Simulation summary

a Σ3(112) grain boundary in Ir with Cl in hole 1 by DFT (r2SCAN) → excess volume per unit grain boundary area 1.60 Å, area-specific resistance (ASR) 0.962 fΩ m²
Al impurity occupying Si site 5 in layer 1 of an amorphous Ti0.50Si0.50 contact to Si (2 Ti and 3 Si neighbors, wide sample 9) by r²SCAN (VASP, relaxed, k points: 3) → E_seg (bulk → site) -1.39 eV, change in electron barrier height (ΔΦ_B,n) 0.022 eV, dopant-induced volume change ΔV 10.8 Å^3
oxygen on Os(0001), after 1000 L of O2 at 250 K by BEEF-vdW (VASP) → ΔE_ads for the last O atoms to adsorb -1.43 eV, adsorption energy averaged over all adsorbed O atoms -2.00 eV
Σ3(111) grain boundary in W with substitutional S at the tight site (2-fold supercell) by DFT (r2SCAN) → E_seg per defect -2.60 eV, grain boundary energy 1.42 J m⁻², excess volume per unit grain boundary area 0.535 Å, area-specific resistance (ASR) 1.434 fΩ m²
atomic oxygen on a -4.5% strained Ni(111) surface by BEEF-vdW (VASP, free layers: 4, k points: 12, layers: 7) → adsorption energy of oxygen at a coverage of 1/4 ML -1.95 eV, incremental adsorption energy of O from 1/4 to 1/2 ML coverage -0.63 eV
(11-23) ruthenium grain boundary containing an interstitial sulfur impurity in cavity 2 by r²SCAN (our DFT code, on a learned potential's structure, coarse mesh) → E_seg per defect -2.36 eV
B for Ge in the film (site 5, with 5 Ti and 3 Ge as neighbours) at a contact of amorphous Ti0.50Ge0.50 on Ge, sample 3 by r²SCAN (VASP, unrelaxed, k points: 4) → E_seg (bulk → site) -0.09 eV, change in electron barrier height (ΔΦ_B,n) 0.013 eV
sulfur replacing silicon at site 2 (surrounded by 2 Ge and 2 Si) in atomic layer 4 of sample 13 of an amorphous Ti0.50(Si,Ge)0.50 contact on Si0.5Ge0.5 by DFT (r2SCAN) → dopant-induced volume change ΔV 5.22 Å^3, residual energy after dopant removal 0.00033 eV, unrecovered volume change after removing the dopant (magnitude) 0.016 Å^3
Ge migration along the O-Si⁴⁺-O path at the Si(110)/SiO2 interface (model D, around site 9, Si-O-Si angles 127° and 125°) by HSE06 (VASP, on relaxed structures, arrangements: 3, test path: True) → migration barrier E_m 1.11 eV
atomic oxygen on a -2% strained Ag(111) surface by r²SCAN (VASP, free layers: 3, k points: 16, layers: 7) → adsorption energy of oxygen at a coverage of 1/4 ML -0.56 eV, Φ(1/4 ML) − Φ(clean) 1.28 eV
a Σ5(210) grain boundary in Mo with S in hole 2 and its roomy atom taken out by DFT (r2SCAN) → E_seg per defect -3.07 eV, excess volume per unit grain boundary area 0.782 Å
a (20-21) grain boundary in Ru with O in hole 2 by r²SCAN (VASP, on a learned potential's structure, cutoff ev: 450, mesh ang: 32, semicore: True) → E_seg per defect -1.01 eV
Si hopping along Si¹⁺-O-Si⁴⁺ at a Si(110)/SiO2 interface, model A (across 28: Si-O-Si 150°) by r²SCAN (VASP, relaxed, arrangements: 3, test path: True) → migration barrier E_m 2.40 eV
B_Si defect at film site 2 of Si/a-Ti0.50Si0.50 interface sample 3 (coordination environment: 4 Ti, 4 Si) by r²SCAN (our DFT code, unrelaxed) → E_seg (bulk → site) -0.91 eV, change in electron barrier height (ΔΦ_B,n) 0.01 eV
oxygen on a monolayer of Ir on Os on Ir(111) at +4% strain by r²SCAN (our DFT code) → adsorption energy of oxygen at a coverage of 1/4 ML -1.68 eV, incremental adsorption energy of O from 1/4 to 1/2 ML coverage -1.26 eV
atomic oxygen on a +2.5% strained Pt(111) surface by PET-MAD (a learned potential) → adsorption energy of oxygen at a coverage of 1/4 ML -2.30 eV, incremental adsorption energy of O from 1/4 to 1/2 ML coverage -1.70 eV, energy of adsorption of additional oxygen from 1/2 up to 1 monolayer coverage -0.71 eV, wavenumber of the perpendicular mode of adsorbed O at 1/4 ML 424 cm^-1
O_ads on Pt(111) covered with one monolayer of Pd and then dosed with 1000 L of O2 at 250 K by kinetic Monte Carlo on the mean of r²SCAN and BEEF-vdW (remark: a saddle wasn't confirmed) → oxygen coverage 0.18 ML
oxidative addition of the H3Si–SiH2CH3 bond to SiH2 by CCSD(T) at the basis limit → barrier to insertion 8.90 kJ mol⁻¹, energy of reaction -228.72 kJ mol⁻¹, singlet–triplet gap of the inserting species 92.14 kJ mol⁻¹
Σ3(112) molybdenum grain boundary modeled in a 3-fold supercell with an interstitial oxygen impurity at site 2 by PET-MAD (a learned potential) → E_seg per defect -1.54 eV, grain boundary energy -0.0900 J m⁻², excess volume per unit grain boundary area 0.189 Å
Σ11(332) grain boundary in W with B at interstitial site 2, N at interstitial site 3 and Si at the most open substitutional site by r²SCAN (our DFT code, on a learned potential's structure, lead ang: 32, mesh ang: 28, transmission mesh ang: 130) → area-specific resistance (ASR) 2.303 fΩ m²
F hopping along Ge(for Si³⁺)-O-Si³⁺ at a Si(110)/SiO2 interface, model D (across 13: Si-O-Si 137°) with charge -1 by hybrid DFT (HSE06) → formation energy ΔE_f w.r.t. the atom in c-Si and a host carrying the same net charge -1.93 eV, migration barrier E_m 1.80 eV
O on Pt/Pt/Au(111) (ε = +2%) by the mean of r²SCAN and BEEF-vdW → adsorption energy of oxygen at a coverage of 1/4 ML -1.65 eV, wavenumber of the perpendicular mode of adsorbed O at 1/4 ML 327 cm^-1, ΔE_swap of the top two layers with O adsorbed 0.00 eV per atom
oxygen on a monolayer of Ru on Pd on Pt(111) at -0.7% strain by BEEF-vdW (Quantum ESPRESSO, free layers: 2, k points: 12, layers: 4) → adsorption energy of oxygen at a coverage of 1/4 ML -3.10 eV
As_Si defect at film site 1 of Si/a-Ti0.50Si0.50 interface sample 1 (coordination environment: 4 Ti, 1 Si) by DFT (r2SCAN) → dopant-induced volume change ΔV 0.702 Å^3, residual energy after dopant removal 0.00046 eV, unrecovered volume change after removing the dopant (magnitude) 0.027 Å^3